monoclinic HfO2, substitutional carbon impurity at the oxygen site neighboring a substitutional silicon impurity at the hafnium site, O site with Hf coordination number 3 and average bond distance 2.08 Å, supercell moment 1 μB for charge +3, 0 μB for charge +2 / HISS (remark: it has rearranged away from the named sites; the host also self-traps holes; such barriers missed their lab check, and real ones can be far lower) / classical hole capture barrier at charge +2 from the configuration coordinate diagram 0.51 eV / Marcus hole-capture barrier, q = +2 0.49 eV
m-O2Zr, substitutional palladium impurity at the zirconium site, total magnetization (μB): 0 for q = -2, 1 for q = -3 / DD-r²SCAN (remark: the host also self-traps holes; such barriers missed their lab check, and real ones can be far lower) / classical hole capture barrier at charge -3 from the configuration coordinate diagram 2.14 eV / Marcus hole-capture barrier, q = -3 1.87 eV
bixbyite In2O3, substitutional tin impurity at the indium site neighboring a vacant indium site, on In bonded to 6 O at 2.18 Å on average and In bonded to 6 O at 2.19 Å on average, magnetization 1 μB per cell at charge +1 and 0 μB per cell at charge 0 / DD-r²SCAN (remark: one charge is never the lowest (negative U); the host also self-traps holes; from an extrapolated curve; such barriers missed their lab check, and real ones can be far lower) / classical hole capture barrier at charge 0 from the configuration coordinate diagram 0.15 eV
ordered Hf0.5Zr0.5O2 (Pc, #7), substitutional nitrogen impurity at the oxygen site, at an O site coordinated by 2 Hf and 2 Zr (mean distance 2.19 Å), magnetic moment 1 μB in charge state +4 and 0 μB in charge state +3 / r²SCAN (remark: it has rearranged away from the named sites; one charge is never the lowest (negative U); the host also self-traps holes; such barriers missed their lab check, and real ones can be far lower) / classical hole capture barrier at charge +3 from the configuration coordinate diagram 0.15 eV
B4 OZn, substitutional silver impurity at the zinc site neighboring a vacant oxygen site, total magnetization (μB): 0 for q = +1, 1 for q = 0 / HSE (remark: one charge is never the lowest (negative U); from an extrapolated curve; such barriers missed their lab check, and real ones can be far lower) / electron capture barrier E_b (classical, CCD, initial charge state q = +1) 0.01 eV / Marcus barrier height for electron trapping at the defect with charge +1 0.01 eV / Marcus hole-capture barrier, q = 0 0.09 eV
zinc-blende SZn, substitutional gold impurity at the zinc site, total magnetization (μB): 2 for q = +1, 1 for q = 0 / DD-r²SCAN (remark: from an extrapolated curve; such barriers missed their lab check, and real ones can be far lower) / classical hole capture barrier at charge 0 from the configuration coordinate diagram 0.04 eV
antiferrodistortive O3SrTi, substitutional zinc impurity at the titanium site, total magnetization (μB): 0 for q = 0, 1 for q = -1 / HSE (remark: one charge is never the lowest (negative U); one vibration describes it poorly; depends on the cell's size; may include a distortion of the host itself; from an extrapolated curve; such barriers missed their lab check, and real ones can be far lower) / electron capture barrier E_b (classical, CCD, initial charge state q = 0) 0.32 eV / Marcus barrier height for electron trapping at the defect with charge 0 0.15 eV / Marcus hole-capture barrier, q = -1 0.39 eV
MgO (Fm-3m), Nb on Mg's site, net spin 0 μB at charge +3 and 1 μB at charge +2 / HISS (remark: the carrier changes its orbital on the way; from an extrapolated curve; such barriers missed their lab check, and real ones can be far lower) / electron capture barrier E_b (classical, CCD, initial charge state q = +3) 2.32 eV
alpha-Al2O3 (R-3c, #167), substitutional carbon impurity at the oxygen site, total magnetization (μB): 0 for q = +2, 1 for q = +1 / r²SCAN (remark: it has rearranged away from the named sites; a lower electronic state was found; one charge is never the lowest (negative U); such barriers missed their lab check, and real ones can be far lower) / classical hole capture barrier at charge +1 from the configuration coordinate diagram 0.00 eV
β-Ga2O3 (C2/m), Zr on Ga's site next to a vacancy of Ga, on the Ga site with 4 O neighbours at a mean 1.84 Å and the Ga site with 6 O neighbours at a mean 2.00 Å, net spin 1 μB at charge -1 and 0 μB at charge -2, in a metastable form at charge -1 and -2 / DD-r²SCAN (remark: one charge is never the lowest (negative U); such barriers missed their lab check, and real ones can be far lower) / electron capture barrier E_b (classical, CCD, initial charge state q = -1) 0.29 eV / Marcus barrier height for electron trapping at the defect with charge -1 0.29 eV
diamond cubic Si, substitutional gold neighboring substitutional selenium, total magnetization (μB): 1 for q = 0, 0 for q = -1 / r²SCAN (remark: the carrier changes its orbital on the way; such barriers missed their lab check, and real ones can be far lower) / electron capture barrier E_b (classical, CCD, initial charge state q = 0) 0.03 eV / Marcus barrier height for electron trapping at the defect with charge 0 0.02 eV / Marcus hole-capture barrier, q = -1 1.04 eV
rutile SnO2 (P42/mnm), C on O's site, net spin 0 μB at charge +6 and 1 μB at charge +5 / DD-r²SCAN (remark: it has rearranged away from the named sites; the same atoms are lower as another defect; one charge is never the lowest (negative U); an unsure charge correction; from an extrapolated curve; such barriers missed their lab check, and real ones can be far lower) / electron capture barrier E_b (classical, CCD, initial charge state q = +6) 0.51 eV / Marcus barrier height for electron trapping at the defect with charge +6 0.36 eV / Marcus hole-capture barrier, q = +5 0.28 eV
ZB AsGa, gallium antisite on the arsenic site, total magnetization (μB): 1 for q = -1, 0 for q = -2 / DD-r²SCAN (remark: from an extrapolated curve; such barriers missed their lab check, and real ones can be far lower) / classical hole capture barrier at charge -2 from the configuration coordinate diagram 0.71 eV
2H-Se2W (P6_3/mmc, #194), substitutional phosphorus impurity at the selenium site, total magnetization (μB): 1 for q = 0, 0 for q = -1 / r²SCAN (remark: depends on the cell's size; from an extrapolated curve; such barriers missed their lab check, and real ones can be far lower) / classical hole capture barrier at charge -1 from the configuration coordinate diagram 0.06 eV
zinc-blende CdTe, substitutional fluorine impurity at the tellurium site, total magnetization (μB): 1 for q = 0, 0 for q = -1 / HSE (remark: one charge is never the lowest (negative U); it has rearranged away from the named sites; such barriers missed their lab check, and real ones can be far lower) / electron capture barrier E_b (classical, CCD, initial charge state q = 0) 0.02 eV / Marcus barrier height for electron trapping at the defect with charge 0 0.01 eV / Marcus hole-capture barrier, q = -1 0.04 eV
cubic CaF2 (calcium fluoride) (Fm-3m, #225), substitutional oxygen impurity at the fluorine site, total magnetization (μB): 0 for q = +1, 1 for q = 0 / HISS (remark: a lower electronic state was found; one vibration describes it poorly; the carrier changes its orbital on the way; from an extrapolated curve; such barriers missed their lab check, and real ones can be far lower) / classical hole capture barrier at charge 0 from the configuration coordinate diagram 0.30 eV
monoclinic InGaZnO4 (indium gallium zinc oxide) (P2/m, #10), substitutional aluminum impurity at the zinc site neighboring a vacant indium site, with an ordered cation distribution, In sublattice site surrounded by 6 O at 2.19 Å on average, net spin moment 1 μB when the charge is +1 and 2 μB when it is 0, in a metastable geometry when it is +1 / HISS (remark: the same atoms are lower as another defect; may be a broken-symmetry spin state; one charge is never the lowest (negative U); the spin is unsure; the carrier's state changes on the way, so the curve is extrapolated; from an extrapolated curve; such barriers missed their lab check, and real ones can be far lower) / electron capture barrier E_b (classical, CCD, initial charge state q = +1) 0.32 eV
w-AlN, substitutional osmium impurity at the aluminum site, total magnetization (μB): 0 for q = +1, 1 for q = 0 / DD-r²SCAN (remark: from an extrapolated curve; such barriers missed their lab check, and real ones can be far lower) / electron capture barrier E_b (classical, CCD, initial charge state q = +1) 1.71 eV
hexagonal La2O3 (P-3m1), interstitial O, net spin 0 μB at charge +2 and 1 μB at charge +1, in a metastable form at charge +1 / HISS (remark: one charge is never the lowest (negative U); one vibration describes it poorly; from an extrapolated curve; such barriers missed their lab check, and real ones can be far lower) / electron capture barrier E_b (classical, CCD, initial charge state q = +2) 0.02 eV / Marcus barrier height for electron trapping at the defect with charge +2 0.00 eV
4H-CSi, substitutional chlorine impurity at the carbon site neighboring a substitutional vanadium impurity at the silicon site, on the hexagonal C and hexagonal Si sites, magnetic moment 2 μB in the 0 charge state and 3 μB in the -1 state, metastable configuration at charge 0 / DD-r²SCAN (remark: the spin is unsure; depends on the cell's size; from an extrapolated curve; such barriers missed their lab check, and real ones can be far lower) / electron capture barrier E_b (classical, CCD, initial charge state q = 0) 0.03 eV
zinc-blende Si0.5Ge0.5 (F-43m, #216), interstitial hydrogen atom neighboring an interstitial oxygen atom, ordered compound, not a random alloy, M_tot(q = +1) = 0 μB, M_tot(q = 0) = 1 μB, q = +1 in a local, not global, energy minimum / HISS (remark: one charge is never the lowest (negative U); one vibration describes it poorly; such barriers missed their lab check, and real ones can be far lower) / classical hole capture barrier at charge 0 from the configuration coordinate diagram 0.08 eV
C-type O3Y2, substitutional germanium impurity at the yttrium site, Y site with O coordination number 6 and average bond distance 2.28 Å, supercell moment 1 μB for charge -2, 0 μB for charge -3 / r²SCAN (remark: such barriers missed their lab check, and real ones can be far lower) / electron capture barrier E_b (classical, CCD, initial charge state q = -2) 0.15 eV / Marcus barrier height for electron trapping at the defect with charge -2 0.15 eV
wurtzite GaN (P63mc), Ge on Ga's site next to Li on Ga's site, net spin 1 μB at charge 0 and 0 μB at charge -1 / r²SCAN (remark: such barriers missed their lab check, and real ones can be far lower) / electron capture barrier E_b (classical, CCD, initial charge state q = 0) 0.62 eV
β-N4Si3 (P6_3/m, #176), substitutional carbon impurity at the silicon site neighboring a substitutional carbon impurity at the silicon site, μ_tot(q = -1) = 1 μB, μ_tot(q = -2) = 0 μB, q = -1 in a metastable atomic configuration / DD-r²SCAN (remark: one charge is never the lowest (negative U); from an extrapolated curve; such barriers missed their lab check, and real ones can be far lower) / classical hole capture barrier at charge -2 from the configuration coordinate diagram 0.45 eV